Formula  Symmetry  Case  Theory  Result
Ca3LaPt8  P1  -  vdW-DF-cx  electronic density of states near the Fermi level (within about 0.4 eV) 0.588 states/eV per atom
Mn5Ga6  No. 71  -  EV93  electronic density of states near the Fermi level (within about 0.4 eV) 0.640 states/eV per atom; DOS spin polarization near EF -37.44 %; largest on-site spin moment 2.944 μ_B
NbMoSe4  No. 12  -  LDA  electronic density of states near the Fermi level (within about 0.4 eV) 0.576 states/eV per atom
HfZr4TiN6  No. 156  Se at the N position (site 1 of 6), 1-in-18 replacement  r2SCAN  electronic density of states near the Fermi level (within about 0.4 eV) 0.339 states/eV per atom